Simulation summary

- Cr1 P1 S3 Te1 in No. 12, ultrathin sheet, 2 layers: HISS (remark: doubtful) hole mass (harmonic mean over directions) 1.378 m_e